DFT results

According to transition-state theory on r²SCAN+rVV10, the reaction O-[C3H9Si]* + Ni(dmap)2 → O-Ni(dmap)* + [C3H9Si]dmap (Ni(dmap)2 = bis(1-dimethylamino-2-propoxo)nickel) at a full inhibitor layer of (dimethylamino)trimethylsilane (bound by SiMe3(NMe2) + H* → SiC3H9* + C2H7N; 2.8 per nm²) on amorphous SiO2 with 4.1 OH per nm² (1.45 nm² cell, gas at 10 Pa) (remark: not checked against measurements; a higher saddle may lie on the way; one patch of a glass that a learned potential made; the slab has a lower form; with estimated vibrations) has a log kb (base 10, backward reaction, s⁻¹) at 250 °C of 6.2 and a log10 of the reactive sticking coefficient at 250 °C of -29.8. According to transition-state theory on rev-vdW-DF2//r²SCAN+rVV10, the reaction SiH3(NSi2H6) → SiH2(NSi2H6)* + H* at a full inhibitor layer of butanethiol (bound by BuSH → C4H9S* + ½ H2; 6.1 per nm²), less one molecule per cell, on bare (111) face of copper (1.48 nm² supercell, gas pressure 10 Pa) (remark: not checked against measurements; assumes that the H is carried off; from a constrained structure, not a true saddle; the top may be a constrained point on the way into the layer; with estimated vibrations) has a log10 of the net rate per site in s⁻¹ at 150 °C, ignoring competing reactions of -6.0, a log10 of the net rate per site in s⁻¹ at 250 °C, ignoring competing reactions of -5.3 and a log10 of the net rate per site in s⁻¹ at 350 °C, ignoring competing reactions of -4.7. At the transition-state theory on optB88-vdW//r²SCAN+rVV10 level, bis(ethylcyclopentadienyl)ruthenium adsorbed on a full inhibitor layer of 2,2,6,6-tetramethyl-3,5-heptanedione (enol) (bound by Hthd → C11H19O2* + ½ H2; 1.7 per nm²) on clean (100)-oriented TiN surface (surface cell area 1.78 nm²) (remark: not checked against measurements; its electronic state is in doubt; with estimated vibrations) shows an Ea(molecular desorption, 250 °C) in the Arrhenius rate law of 0.79 eV, a base-10 logarithm of the rate constant for desorption of the intact molecule in s⁻¹ at 150 °C of 8.8, a base-10 logarithm of the rate constant for desorption of the intact molecule in s⁻¹ at 250 °C of 10.7 and a base-10 logarithm of the rate constant for desorption of the intact molecule in s⁻¹ at 350 °C of 11.9. At the transition-state theory on rev-vdW-DF2//r²SCAN+rVV10 level, the reaction HfCp2Me2 → C12H15Hf* + H* (by C-H scission; HfCp2Me2 = bis(cyclopentadienyl)dimethylhafnium) at a full inhibitor layer of acetylacetone (enol) (bound by Hacac → C5H7O2* + ½ H2; 2.5 per nm²) on bare (0001) face of ruthenium (1.57 nm² supercell, gas pressure 10 Pa) (remark: not checked against measurements; the inhibitors move aside, over an unknown barrier; with estimated vibrations) shows a lg(k/s⁻¹) for the reaction starting from the adsorbed state, 250 °C of -2.6. According to transition-state theory on HSE06-D3(BJ)//r²SCAN+rVV10, tetrakis(dimethylamido)hafnium adsorbed on amorphous HfO₂ bearing 6.7 fluorine atoms per square nanometer (1.19 nm² supercell, gas pressure 10 Pa) (remark: not checked against measurements; one patch of a glass that a learned potential made; the slab has a lower form) has a log₁₀ of the equilibrium fractional surface coverage of the undissociated molecule at 250 °C, reactions excluded of 0.0. At the transition-state theory on optB88-vdW//r²SCAN+rVV10 level, the reaction [C4H9S]* + WF6 → F* + [C4H9S]WF5* at a full inhibitor layer of butanethiol (bound by BuSH → C4H9S* + ½ H2; 6.1 per nm²) on bare (110) face of tungsten (1.48 nm² supercell, gas pressure 10 Pa) (remark: not checked against measurements; a higher saddle may lie on the way; an inhibitor lifts off the surface, over an unknown barrier; from a constrained structure, not a true saddle; includes a rearrangement of the surface; the top may be a constrained point on the way into the layer; with estimated vibrations) shows a log kb (base 10, backward reaction, s⁻¹) at 400 °C of 6.2. According to transition-state theory on rev-vdW-DF2//r²SCAN+rVV10, the reaction [C3H4F3S]* + MoO2Cl2 → Cl* + [C3H4F3S]MoO2Cl at a full inhibitor layer of CF3C2H4SH (bound by CF3C2H4SH → C3H4SF3* + ½ H2; 5.9 per nm²) on bare Mo(110) (1.54 nm² cell, gas at 10 Pa) (remark: not checked against measurements; from a constrained structure, not a true saddle; its electronic state is in doubt; the top may be a constrained point on the way into the layer; with estimated vibrations) has a log10 of the net rate per site in s⁻¹ at 250 °C, ignoring competing reactions of -35.6, a log10 of the net rate per site in s⁻¹ at 400 °C, ignoring competing reactions of -27.9 and a log10 of the net rate per site in s⁻¹ at 550 °C, ignoring competing reactions of -22.9. According to r²SCAN+rVV10, the reaction C6H9* + H2 → hexyne + H* at a full inhibitor layer of 3-hexyne (bound by hexyne → C6H9* + ½ H2; 3.4 per nm²) on bare (0001) face of cobalt (surface cell area 1.47 nm²) (remark: this method missed its lab check on layers' densities and losses) has a ΔE, separated reactants → adsorbed products of -0.97 eV, an overall reaction energy, separated reactants to separated products of 0.91 eV, an overall energy change from isolated reactants to isolated products (with annealing of the surface) of 0.75 eV and an energy cost of desorbing the volatile by-product of 1.88 eV. At the ωB97M-V//r²SCAN+rVV10 level, HfCl4 adsorbed on a full inhibitor layer of butanethiol (bound by BuSH + NH2* → C4H9S* + NH3; 3.4 per nm²) on Si(100)(2×1) saturated with one NH₂/H pair per dimer (all NH₂ on one side of the row) (surface cell area 1.18 nm²) (remark: not checked against measurements) shows a ΔE_ads for the molecularly adsorbed state (negative = stable) of -0.98 eV. According to transition-state theory on r²SCAN+rVV10, ethanol adsorbed on wurtzite-structure (B4) CoO(0001) with 5.7 bridging OH per nm², standing in for the native oxide of cobalt (surface cell area 1.40 nm²) (remark: not checked against measurements; includes a rearrangement of the surface) has an Ea(molecular desorption, 250 °C) in the Arrhenius rate law of 1.09 eV, a log10 of the pre-exponential for desorption of the adsorbed molecule without reaction, in s⁻¹, at 250 °C of 16.7, a base-10 logarithm of the rate constant for desorption of the intact molecule in s⁻¹ at 150 °C of 3.6, a base-10 logarithm of the rate constant for desorption of the intact molecule in s⁻¹ at 250 °C of 6.1, a base-10 logarithm of the rate constant for desorption of the intact molecule in s⁻¹ at 350 °C of 7.8 and a base-10 logarithm of the rate constant for desorption of the intact molecule in s⁻¹ at 450 °C of 9.0.